At the HSE level, an O vacancy with added F near the interface of orthorhombic Hf0.5Zr0.5O2(100) on amorphous SiO2 (0.3 Å into the orthorhombic Hf0.5Zr0.5O2 from interface 1) (remark: one site in one model; one charge is only metastable; this method missed its lab check) shows a (+1/0) charge transition level above the VBM of orthorhombic Hf0.5Zr0.5O2 of 6.03 eV and a (+1/-1) charge transition level above the VBM of orthorhombic Hf0.5Zr0.5O2 of 5.80 eV.